Simulation summary

Q: What does r2SCAN+rVV10//rev-vdW-DF2 give for the dissociation of SiIN(C(CH3)(NCH(CH3)2))(CH(CH3)2)* into SiN(C(CH3)(NCH(CH3)2))(CH(CH3)2)* and I* on Co/Si-terminated CoSi2(110) (remark: the same calculation in rev-vdW-DF2 missed its lab check; the barrier may be too low, as DFT didn't follow the whole path)?
A: The E_TS − E_IS, with the adsorbed reactant as initial state is 0.29 eV.

Q: What does rev-vdW-DF2 give for the reaction CHCHO* → C2H2* + O* on Rh(100) (remark: this method missed its lab check)?
A: The E_TS − E_IS, with the adsorbed reactant as initial state is 1.11 eV.

Task: estimate the r2SCAN+rVV10//rev-vdW-DF2 result for CH2CNHCH* → CH2CNHC* + H* on Ni(111) (remark: the same calculation in rev-vdW-DF2 missed its lab check).
Answer: E_TS − E_IS, with the adsorbed reactant as initial state 0.82 eV

Q: What does rev-vdW-DF2 give for CH3OH* → CH3* + OH* on Mo(110) precovered with 8.9 Cl atoms/nm² (periodic surface cell of 1.12 square nanometres) (remark: this method missed its lab check on clean surfaces' barriers; the layer rearranges into a higher form than its reference, and a lower one may exist)?
A: The E_TS − E_IS, with the adsorbed reactant as initial state is 1.60 eV, the reverse barrier referenced to the products adsorbed separately is 1.94 eV and the transition-state energy referenced to the vapor-phase reactant is 1.40 eV.

Q: What does optB88-vdW//rev-vdW-DF2 give for Ir(CH2CHCH)(a) → Ir(a) + CH2CHCH(a) on the (100) face of iridium (remark: the same calculation in rev-vdW-DF2 missed its lab check)?
A: The E_TS − E_IS, with the adsorbed reactant as initial state is 0.52 eV.

Task: estimate the optB88-vdW//rev-vdW-DF2 result for the conversion of one adsorbed N2H4 to 2 adsorbed NH2 species on the ruthenium (0001) surface precovered by CH3 at an areal density of 5.9 per nm² (periodic surface cell of 1.02 square nanometres) (remark: the same calculation in rev-vdW-DF2 missed its lab check on clean surfaces' barriers).
Answer: E_TS − E_IS, with the adsorbed reactant as initial state 0.24 eV, reverse barrier referenced to the products adsorbed separately 2.01 eV and E_TS(covered) − E_TS(clean), both relative to the gas phase 0.30 eV

Q: What does rev-vdW-DF2 give for the reaction Mo((CH3)3CN)2(N(CH3)2)2* → Mo((CH3)3CN)(N(CH3)2)2* + (CH3)3CN* on Si-terminated Mo5Si3(110) (remark: this method missed its lab check)?
A: The E_TS − E_IS, with the adsorbed reactant as initial state is 0.97 eV and the transition-state energy referenced to the vapor-phase reactant is -1.30 eV.

Q: What does RPBE//rev-vdW-DF2 give for CHCCH* → CHCC* + H* on Al/Ru-terminated RuAl(110)?
A: The E_TS − E_IS, with the adsorbed reactant as initial state is 0.66 eV.

Q: What does r2SCAN+rVV10//rev-vdW-DF2 give for the reaction CH3N(CH3)CH2CH* → N(CH3)2* + CH2CH* on Ni/Si-terminated NiSi(010) (axes b < a < c) (remark: the same calculation in rev-vdW-DF2 missed its lab check)?
A: The E_TS − E_IS, with the adsorbed reactant as initial state is 0.95 eV.

Task: estimate the rev-vdW-DF2 result for SiH2OCH(CH3)2(ads) → CH3CH(CH3)O(ads) + SiH2(ads) on mixed-terminated (Si/Ti) Ti5Si3(0001) (remark: this method missed its lab check; the program warned about an electronic state; the barrier may be too low, as DFT didn't follow the whole path).
Answer: E_TS − E_IS, with the adsorbed reactant as initial state 0.47 eV

Q: What does RPBE//rev-vdW-DF2 give for AlI3(a) → AlI2(a) + I(a) on Al-terminated Al3Ti(110) predosed to a coverage of 15.0 F atoms/nm² (periodic surface cell of 1.4 square nanometres) (remark: the surface itself rearranges; it may split as it lands; the layer has a lower arrangement that the search missed; the layer rearranges into a higher form than its reference, and a lower one may exist; may include a further rebuilding of the surface; only an estimate, as no saddle converged)?
A: The E_TS − E_IS, with the adsorbed reactant as initial state is 1.90 eV.

Task: estimate the RPBE//rev-vdW-DF2 result for the elementary step WOF4* → WF4* + O* on tetragonal WSi2(112) (Si termination) with CH3 pre-adsorbed at 4.8 per nm² (periodic surface cell of 1.24 square nanometres) (remark: the surface itself rearranges; the layer rearranges into a higher form than its reference, and a lower one may exist; a lower path may have been missed; DFT didn't follow the whole path).
Answer: E_TS − E_IS, with the adsorbed reactant as initial state 2.58 eV and transition-state energy referenced to the vapor-phase reactant 2.63 eV

Task: estimate the RPBE//rev-vdW-DF2 result for the reaction Ti(N(CH3)2)2Cl2* → Ti(N(CH3)2)2Cl* + Cl* on Si-terminated C54-TiSi2(111) precovered with 17.6 Ti per nm² (periodic surface cell of 1.36 square nanometres) (remark: the program warned about an electronic state; an adsorbed state may be short-lived; it may split as it lands).
Answer: E_TS − E_IS, with the adsorbed reactant as initial state 0.11 eV

Q: What does rev-vdW-DF2 give for the reaction CH3N* → CH3* + N* on Al-terminated Ni2Al3(10-11) (remark: this method missed its lab check)?
A: The E_TS − E_IS, with the adsorbed reactant as initial state is 1.49 eV.

Task: estimate the optB88-vdW//rev-vdW-DF2 result for the reaction Rh(CH2CHCH2)(CO)2* → Rh(CO)2* + CH2CHCH2* on Al/Rh-terminated RhAl(110) precovered with 15.8 Rh per nm² (1.01 nm² cell) (remark: the same calculation in rev-vdW-DF2 missed its lab check on clean surfaces' barriers; it may split as it lands; the saddle is mainly another motion than the bond's breaking).
Answer: E_TS − E_IS, with the adsorbed reactant as initial state 1.33 eV

Q: What does r2SCAN+rVV10//rev-vdW-DF2 give for the reaction SiH3CH3* → CH3* + SiH3* on Si-terminated NbSi2(10-12) precovered with 7.8 CH3O per nm² (1.53 nm² cell) (remark: the same calculation in rev-vdW-DF2 missed its lab check on clean surfaces' barriers; the surface itself rearranges; an adsorbed state may be short-lived; the layer rearranges into a higher form than its reference, and a lower one may exist; only an estimate, as no saddle converged)?
A: The E_TS − E_IS, with the adsorbed reactant as initial state is 2.36 eV.